Calculated properties

## ZrTi2N3(001) slab (Immm), film thickness 9.2 Å
PBEsol results
mean density of states in a window of roughly ±0.2 eV centred on EF: 0.352 states/eV per atom